Formula; Symmetry; Case; Theory; Calculated maximum bandgap in the neighbourhood of the Fermi energy [eV]; Calculated energy separation between the highest filled and lowest empty states [eV]
Li2ClBr; P-4m2; neutral Br-on-Cl antisite, 32-atom cell; MGGAC; 6.762; 6.762